First-principles data

Calculations on Ag₃Au₃In₂ [C2, No. 5] with r2SCAN yield an alloy formation enthalpy from the I4/mmm parent compounds Ag₃In and Au₃In of -41.47 meV per atom.